DFT results

At the PBEsol level, the band of the antisymmetric Si-H stretch of SiH3 bonded to Si (one mode per cell) at the reacting site after the step Si2H6(g) → Si2H5* + H* (at the two atoms of one dimer (bare Si and bare C)) on bare silicon (001) surface with a 2×1 reconstruction (cell covering 2.4 square nanometres) (remark: not checked against measurements; the product may have lower forms) shows an IIR per cell (E ⊥ surface) of 31 km/mol.

According to r2SCAN+rVV10, the band of the rock of NH2 bonded to Si (the highest in wavenumber of 3 such; one mode per cell) at the reacting site after the step N-H* + Hf(NEtMe)4 → N-Hf(NEtMe)3* + HNEtMe on (0001) face of beta-Si3N4 carrying 6.0 NH2 sites and 6.0 NH sites per nm² (cell covering 1.5 square nanometres) (remark: not checked against measurements; the product may have lower forms) has an IIR per cell (E ⊥ surface) of 5.9 km/mol.

At the PBEsol level, the band of the Mo-Cl stretch of Cl bonded to Mo (one mode per cell) at the reacting site after the step O-MoCl4* + H2O + H2O → O-MoCl3(OH)* + HCl + H2O (earlier: MoCl5 binds at O-H and loses Cl as HCl) on low-cristobalite SiO2(101) (single-silanol coverage: 4.9 nm⁻²) (cell covering 1.6 square nanometres) (remark: not checked against measurements; the product may have lower forms; less sure, as it couples to atoms that were held) shows an IIR per cell (E ⊥ surface) of 25 km/mol.

At the rev-vdW-DF2 level, the band of the bend of NH bonded to three Al (the highest in wavenumber of 3 such; one mode per cell) at the reacting site after the step N-H* + HfCl4 → N-HfCl3* + HCl on AlN(10-10), with one NH2 on each top Al and one H on each top N (0.9 nm² cell) (remark: not checked against measurements; the product may have lower forms) shows an IIR per cell (E ⊥ surface) of 0.1 km/mol.

At the r2SCAN+rVV10 level, the band of the rock of SiH3 bonded to Ge (2 modes per cell) at the reacting site before the step SiH3* → SiH* + H2(g) (at two bonded surface atoms (Ge-SiH3 and Ge-H)) on otherwise H-covered Ge(110) (1.4 nm² cell) (remark: not checked against measurements; this method's intensities are noisy on Si and Ge, and weak ones by twofold or more) shows an IIR per cell (E ⊥ surface) of 1.9 km/mol.

At the PBEsol level, the band of the O-H stretch of hydrogen-bonded OH bonded to two Al and Hf (2 modes per cell) at the reacting site before the step O-H* + O-HfCl3* → (O)2HfCl2* + HCl (earlier: HfCl4 binds at O-H and loses Cl as HCl) on hydroxyl-terminated α-Al2O3(0001) (15.3 μ-OH/nm²) (cell covering 1.4 square nanometres) (remark: not checked against measurements; rough, from few k-points) shows a sum of the two in-plane components of the infrared intensity per cell of 2100 km/mol.

According to rev-vdW-DF2, the band of the antisymmetric deformation of CH3 bonded to N (mixed with the umbrella of CH3 bonded to N; the higher in wavenumber of 2 such; 15 modes per cell) at the reacting site after the step Hf(NMe2)4 → Hf(NMe2)3* + NMe2* on pristine Ru(0001) (cell covering 1.0 square nanometres) (remark: not checked against measurements; the product may have lower forms) has an IIR per cell (E ⊥ surface) of 9.4 km/mol.

According to r2SCAN+rVV10, the band of the Hf-O stretch of OH bonded to Hf (one mode per cell) at the reacting site before the step O-H* + MoO2Cl2 → O-MoO2Cl* + HCl on hydroxylated monoclinic HfO2(-111) with terminal and bridging OH densities of 2.3 and 2.3 nm⁻² respectively (cell covering 1.3 square nanometres) (remark: not checked against measurements; less sure, as it couples to atoms that were held) has an IIR per cell (E ⊥ surface) of 26 km/mol.

According to PBEsol, the band of the antisymmetric deformation of SiH3 bonded to Si (2 modes per cell) at the reacting site after the step SiH4(g) → SiH3* + H* (at the two atoms of one dimer (bare Si and bare Si)) on clean Si0.5Ge0.5(001)-2×1 (2.5 nm² cell) (remark: not checked against measurements; the product may have lower forms; rough, from few k-points) has a sum of the two in-plane components of the infrared intensity per cell of 110 km/mol.

At the rev-vdW-DF2 level, the band of the symmetric Ge-H stretch of GeH3 bonded to Si (2 modes per cell) at the reacting site after the step Ge2H6(g) → GeH3* + GeH3* (at the two atoms of one dimer (bare Si and bare Si)) on otherwise H-terminated Si0.25Ge0.75(001)-(2×1) (cell covering 2.5 square nanometres) (remark: not checked against measurements; the product may have lower forms) shows an IIR per cell (E ⊥ surface) of 56 km/mol.

According to rev-vdW-DF2, the band of the C-C stretch of CH bonded to two C (mixed with the C-C stretch of CH bonded to two C and Cu; the 2nd highest in wavenumber of 3 such; one mode per cell) at the reacting site after the step aniline → NHPh* + H* (aniline dissociates at a bond to H) on pristine Cu(111) (cell covering 0.9 square nanometres) (remark: not checked against measurements; the product may have lower forms) has an IIR per cell (E ⊥ surface) of 0.0 km/mol.

At the PBEsol level, the band of the wag of NH2 bonded to Ga (mixed with the rock of NH2 bonded to Ga; 6 modes per cell) on GaN(10-10) slab with a single H adsorbed on every top-layer N and a single NH2 on every top-layer Ga (cell covering 1.0 square nanometres) (remark: not checked against measurements) shows an IIR per cell (E ⊥ surface) of 17 km/mol.